- gas-phase dissociation SnEt2Cl → SnEtCl + C2H5: CCSD(T)//ωB97X-D3(BJ) (remark: not checked against measurements) bond dissociation energy at 0 K 1.25 eV
- gas-phase dissociation IrCp(CO)(thf) → IrCp(CO) + THF, thf: tetrahydrofuran: r2SCAN-D4//ωB97X-D3(BJ) (remark: not checked against measurements; a ground state's spin is unsure) bond dissociation energy at 0 K 1.06 eV
- the gas-phase dissociation BMe2(acac) → BMe2 + acac, acac: acetylacetonato: ωB97M-V//ωB97X-D3(BJ) (remark: not checked against measurements) bond dissociation energy at 0 K 5.67 eV
- the gas-phase dissociation CrO2(NEtMe)2 → CrO(NEtMe)2 + O: B2GP-PLYP-D3(BJ)//ωB97X-D3(BJ) (remark: not checked against measurements; the double hybrid and the other functionals disagree; spin-contaminated) bond dissociation energy at 0 K 6.76 eV
- gas-phase dissociation NbF4(OtBu) → NbF3(OtBu) + F: B2GP-PLYP-D3(BJ)//ωB97X-D3(BJ) (remark: not checked against measurements) bond dissociation energy at 0 K 5.46 eV
- the gas-phase dissociation WCl5(OSiMe3) → WCl4(OSiMe3) + Cl: r2SCAN-D4//ωB97X-D3(BJ) (remark: not checked against measurements) bond dissociation energy at 0 K 2.58 eV
- gas-phase dissociation BMe2Ph → BMe2 + Ph: CCSD(T)//ωB97X-D3(BJ) (remark: not checked against measurements) bond dissociation energy at 0 K 5.01 eV
- unimolecular gas-phase decomposition of MgH(NiPr2) to MgH + NiPr2: CCSD(T)//ωB97X-D3(BJ) (remark: not checked against measurements) bond dissociation energy at 0 K 3.22 eV
- gas-phase dissociation Si(OMe)3(acac) → Si(OMe)3 + acac, acac: acetylacetonato: ωB97M-V//ωB97X-D3(BJ) (remark: not checked against measurements) bond dissociation energy at 0 K 4.50 eV
- gas-phase dissociation Mg(EtCp)F → MgF + EtCp: B2GP-PLYP-D3(BJ)//ωB97X-D3(BJ) (remark: not checked against measurements) bond dissociation energy at 0 K 3.46 eV
- gas-phase dissociation Al(allyl)3 → Al(allyl)2 + allyl: CCSD(T)//ωB97X-D3(BJ) (remark: not checked against measurements) bond dissociation energy at 0 K 2.78 eV
- gas-phase dissociation LaH(iPr)2 → LaH(iPr) + iPr: B2GP-PLYP-D3(BJ)//ωB97X-D3(BJ) (remark: not checked against measurements) bond dissociation energy at 0 K 2.52 eV
- gas-phase dissociation SbCl2(NEt2) → SbCl2 + NEt2: PBE0-D3(BJ)//ωB97X-D3(BJ) (remark: not checked against measurements) bond dissociation energy at 0 K 2.28 eV
- the gas-phase dissociation MnCp(CO)2(NH3) → MnCp(CO)2 + NH3: PBE0-D3(BJ)//ωB97X-D3(BJ) (remark: not checked against measurements; the double hybrid and the other functionals disagree; a ground state's spin is unsure) bond dissociation energy at 0 K 0.92 eV
- the gas-phase dissociation Mn(OH)(Me-amd) → Mn(OH) + Me-amd, Me-amd: N,N'-dimethylacetamidinato: r2SCAN-D4//ωB97X-D3(BJ) (remark: not checked against measurements) bond dissociation energy at 0 K 3.59 eV
- gas-phase dissociation MgCp(OtBu) → Mg(OtBu) + Cp: r2SCAN-D4//ωB97X-D3(BJ) (remark: not checked against measurements) bond dissociation energy at 0 K 3.37 eV
- reaction CrOCl4(g) → CrOCl3(g) + Cl(g): CCSD(T)//ωB97X-D3(BJ) (remark: not checked against measurements; some of this molecule's thresholds have a large triples correction) bond dissociation energy at 0 K 0.48 eV
- the gas-phase dissociation Se(NEt2)(OH) → Se(OH) + NEt2: ωB97M-V//ωB97X-D3(BJ) (remark: not checked against measurements) bond dissociation energy at 0 K 2.18 eV
- the gas-phase dissociation RhCp(CO)(thf) → RhCp(CO) + THF, thf: tetrahydrofuran: r2SCAN-D4//ωB97X-D3(BJ) (remark: not checked against measurements; a ground state's spin is unsure) bond dissociation energy at 0 K 1.07 eV
- de-allylation of Ru(allyl)Br(CO) to RuBr(CO) in the gas phase, with release of allyl: CCSD(T)//ωB97X-D3(BJ) (remark: not checked against measurements; a large triples correction; a ground state's spin is unsure) bond dissociation energy at 0 K 3.50 eV
- the gas-phase dissociation AsMe2(NEt2) → AsMe2 + NEt2: r2SCAN-D4//ωB97X-D3(BJ) (remark: not checked against measurements) bond dissociation energy at 0 K 2.09 eV
- the gas-phase dissociation Pt(CO)3(NMe3) → Pt(CO)2(NMe3) + CO: PBE0-D3(BJ)//ωB97X-D3(BJ) (remark: not checked against measurements) bond dissociation energy at 0 K 0.87 eV
- the gas-phase dissociation MoCl5(NiPr2) → MoCl4(NiPr2) + Cl: ωB97M-V//ωB97X-D3(BJ) (remark: not checked against measurements; spin-contaminated) bond dissociation energy at 0 K 0.89 eV
- gas-phase dissociation Ru(allyl)I(CO) → Ru(allyl)(CO) + I: CCSD(T)//ωB97X-D3(BJ) (remark: not checked against measurements; some of this molecule's thresholds have a large triples correction) bond dissociation energy at 0 K 3.02 eV